rhombohedral SbSiSe₃ (space group R3̄) / rev-vdW-DF2 / calculated smallest direct bandgap minus fundamental bandgap of an isolated layer: 0.45 eV / IP of the freestanding monolayer: 5.62 eV / vacuum level offset ΔE_vac between the two sides of an isolated layer: 0.00 eV / calculated band gap shift of the free-standing single layer relative to the bulk: 0.80 eV / net magnetic moment per unit area of a freestanding monolayer: 0 μB per nm²
orthorhombic aluminum oxychloride (space group Pmmn) / r2SCAN+D4 / calculated smallest direct bandgap minus fundamental bandgap of an isolated layer: 0.28 eV / IP of the freestanding monolayer: 8.22 eV / vacuum level offset ΔE_vac between the two sides of an isolated layer: 0.00 eV / calculated band gap shift of the free-standing single layer relative to the bulk: 0.19 eV / net magnetic moment per unit area of a freestanding monolayer: 0 μB per nm²
TlOCl (space group R-3m) / optB86b-vdW / calculated smallest direct bandgap minus fundamental bandgap of an isolated layer: 0.10 eV / IP of the freestanding monolayer: 8.07 eV / vacuum level offset ΔE_vac between the two sides of an isolated layer: 0.00 eV / calculated band gap shift of the free-standing single layer relative to the bulk: 0.40 eV / net magnetic moment per unit area of a freestanding monolayer: 0 μB per nm²
rhombohedral Si(BO₃)Cl (space group R3) / optB86b-vdW / calculated smallest direct bandgap minus fundamental bandgap of an isolated layer: 0.00 eV / IP of the freestanding monolayer: 8.07 eV / vacuum level offset ΔE_vac between the two sides of an isolated layer: 0.45 eV / calculated band gap shift of the free-standing single layer relative to the bulk: 0.28 eV / net magnetic moment per unit area of a freestanding monolayer: 0 μB per nm²
rhombohedral molybdenum sulfide selenide (space group R3̄m) / r2SCAN+D4 / calculated smallest direct bandgap minus fundamental bandgap of an isolated layer: 0.05 eV / IP of the freestanding monolayer: 5.84 eV / vacuum level offset ΔE_vac between the two sides of an isolated layer: 0.75 eV / calculated band gap shift of the free-standing single layer relative to the bulk: 1.35 eV / net magnetic moment per unit area of a freestanding monolayer: 0 μB per nm²
trigonal bismuth telluroiodide (space group P3m1) / r2SCAN+D4 / calculated smallest direct bandgap minus fundamental bandgap of an isolated layer: 0.35 eV / IP of the freestanding monolayer: 6.01 eV / vacuum level offset ΔE_vac between the two sides of an isolated layer: 0.40 eV / calculated band gap shift of the free-standing single layer relative to the bulk: 0.35 eV / net magnetic moment per unit area of a freestanding monolayer: 0 μB per nm²
monoclinic zirconium tribromide (space group C2/m) / optB86b-vdW / calculated smallest direct bandgap minus fundamental bandgap of an isolated layer: 0.13 eV / IP of the freestanding monolayer: 4.75 eV / vacuum level offset ΔE_vac between the two sides of an isolated layer: 0.00 eV / calculated band gap shift of the free-standing single layer relative to the bulk: 0.17 eV / net magnetic moment per unit area of a freestanding monolayer: 0 μB per nm²
rhombohedral bismuth indium telluride (BiInTe₃) (space group R3m) / r2SCAN+rVV10 / calculated smallest direct bandgap minus fundamental bandgap of an isolated layer: 0.21 eV / IP of the freestanding monolayer: 5.32 eV / vacuum level offset ΔE_vac between the two sides of an isolated layer: 0.86 eV / calculated band gap shift of the free-standing single layer relative to the bulk: 0.11 eV / net magnetic moment per unit area of a freestanding monolayer: 0 μB per nm²
rhombohedral yttrium oxychloride, orbitals: Cl O Y / r2SCAN+D4 / calculated smallest direct bandgap minus fundamental bandgap of an isolated layer: 0.34 eV / IP of the freestanding monolayer: 8.32 eV / vacuum level offset ΔE_vac between the two sides of an isolated layer: 0.00 eV / calculated band gap shift of the free-standing single layer relative to the bulk: 0.09 eV / net magnetic moment per unit area of a freestanding monolayer: 0 μB per nm²
rhombohedral lanthanum tin iodide (La₂SnI₂) (space group R3̄m) / r2SCAN+rVV10 / calculated smallest direct bandgap minus fundamental bandgap of an isolated layer: 0.14 eV / IP of the freestanding monolayer: 4.63 eV / vacuum level offset ΔE_vac between the two sides of an isolated layer: 0.00 eV / calculated band gap shift of the free-standing single layer relative to the bulk: 0.03 eV / net magnetic moment per unit area of a freestanding monolayer: 0 μB per nm²
trigonal Ta₃SI₄Br₃ (space group P3m1) / r2SCAN+D3 / calculated smallest direct bandgap minus fundamental bandgap of an isolated layer: 0.00 eV / IP of the freestanding monolayer: 5.27 eV / vacuum level offset ΔE_vac between the two sides of an isolated layer: 1.43 eV / calculated band gap shift of the free-standing single layer relative to the bulk: 0.12 eV / net magnetic moment per unit area of a freestanding monolayer: 0 μB per nm²
ReTcTe4 (space group P-1) / r2SCAN+rVV10 / calculated smallest direct bandgap minus fundamental bandgap of an isolated layer: 0.16 eV / IP of the freestanding monolayer: 4.92 eV / vacuum level offset ΔE_vac between the two sides of an isolated layer: 0.00 eV / calculated band gap shift of the free-standing single layer relative to the bulk: 0.60 eV / net magnetic moment per unit area of a freestanding monolayer: 0 μB per nm²
rhombohedral thallium bismuth selenide (space group R3̄m) / r2SCAN+rVV10 / calculated smallest direct bandgap minus fundamental bandgap of an isolated layer: 0.36 eV / IP of the freestanding monolayer: 5.29 eV / vacuum level offset ΔE_vac between the two sides of an isolated layer: 1.60 eV / calculated band gap shift of the free-standing single layer relative to the bulk: 0.88 eV / net magnetic moment per unit area of a freestanding monolayer: 0 μB per nm²
monoclinic Be₂H(NH₂)Br₂ (space group C2) / r2SCAN+rVV10 / calculated smallest direct bandgap minus fundamental bandgap of an isolated layer: 0.04 eV / IP of the freestanding monolayer: 7.33 eV / vacuum level offset ΔE_vac between the two sides of an isolated layer: 0.92 eV / calculated band gap shift of the free-standing single layer relative to the bulk: 0.21 eV / net magnetic moment per unit area of a freestanding monolayer: 0 μB per nm²
rhombohedral SbSiTe₃ (space group R3̄) / r2SCAN+rVV10 / calculated smallest direct bandgap minus fundamental bandgap of an isolated layer: 0.24 eV / IP of the freestanding monolayer: 5.12 eV / vacuum level offset ΔE_vac between the two sides of an isolated layer: 0.00 eV / calculated band gap shift of the free-standing single layer relative to the bulk: 0.61 eV / net magnetic moment per unit area of a freestanding monolayer: 0 μB per nm²
hexagonal Ge2Sb2Te5 (space group P-3m1) / r2SCAN+D4 / calculated smallest direct bandgap minus fundamental bandgap of an isolated layer: 0.02 eV / IP of the freestanding monolayer: 4.89 eV / vacuum level offset ΔE_vac between the two sides of an isolated layer: 0.00 eV / calculated band gap shift of the free-standing single layer relative to the bulk: 0.43 eV / net magnetic moment per unit area of a freestanding monolayer: 0 μB per nm²
trigonal calcium magnesium bismuth iodide (CaMgBiI) (space group P3̄m1) / r2SCAN+rVV10 / calculated smallest direct bandgap minus fundamental bandgap of an isolated layer: 0.33 eV / IP of the freestanding monolayer: 5.11 eV / vacuum level offset ΔE_vac between the two sides of an isolated layer: 0.00 eV / calculated band gap shift of the free-standing single layer relative to the bulk: 0.02 eV / net magnetic moment per unit area of a freestanding monolayer: 0 μB per nm²
rhombohedral rubidium oxide (space group R3̄m) / rev-vdW-DF2 / calculated smallest direct bandgap minus fundamental bandgap of an isolated layer: 0.30 eV / IP of the freestanding monolayer: 1.87 eV / vacuum level offset ΔE_vac between the two sides of an isolated layer: 0.00 eV / calculated band gap shift of the free-standing single layer relative to the bulk: -0.42 eV / net magnetic moment per unit area of a freestanding monolayer: 0 μB per nm²
NiBr2 (space group R-3m) / r2SCAN+rVV10 / calculated smallest direct bandgap minus fundamental bandgap of an isolated layer: 0.75 eV / IP of the freestanding monolayer: 6.61 eV / vacuum level offset ΔE_vac between the two sides of an isolated layer: 0.00 eV / calculated band gap shift of the free-standing single layer relative to the bulk: 0.01 eV / net magnetic moment per unit area of a freestanding monolayer: 17.4 μB per nm²
Ge2HS4Cl (space group P1) / r2SCAN+D4 / calculated smallest direct bandgap minus fundamental bandgap of an isolated layer: 0.00 eV / IP of the freestanding monolayer: 6.84 eV / vacuum level offset ΔE_vac between the two sides of an isolated layer: 0.33 eV / calculated band gap shift of the free-standing single layer relative to the bulk: 0.27 eV / net magnetic moment per unit area of a freestanding monolayer: 0 μB per nm²
monoclinic NbOBrF₂ (space group Cm) / r2SCAN+rVV10 / calculated smallest direct bandgap minus fundamental bandgap of an isolated layer: 0.11 eV / IP of the freestanding monolayer: 8.00 eV / vacuum level offset ΔE_vac between the two sides of an isolated layer: 0.58 eV / calculated band gap shift of the free-standing single layer relative to the bulk: -0.03 eV / net magnetic moment per unit area of a freestanding monolayer: 0 μB per nm²